1. Na2PuZrTe4 (space group P2/m): DFT-HSE06 calculated band-gap energy 0.00 eV